compound	symmetry	method	energy relative to the composition-weighted average of TaS₂ and NbS₂ in their R3̄m forms [meV per atom]
ordered Ta₀.₅Nb₀.₅S₂	P2/m	RPA@r2SCAN	-4.715